Calculated properties

## elpasolite AlNaK2F6, (110) biaxial strain, ε = +3%
HSE06@PBE results
theoretical smallest direct gap: 9.092 eV

## OsMg2H6 (space group Fm-3m), (111) in-plane biaxial strain of +2%, no out-of-plane cell relaxation
DFT-PBE results
theoretical band gap: 3.28 eV